DFT results

Compound & Symmetry & Method & Result \\
\hline
W$_{2}$Ru$_{2}$GeSi$_{7}$ & #99 & MACE-MPA-0 (machine-learned potential) & volume 13.5 Å³/atom \\
La$_{3}$BiO$_{3}$ & #12 & DFT-PBEsol & lowest optical phonon at the zone centre (negative if imaginary) 44.83 cm⁻¹ \\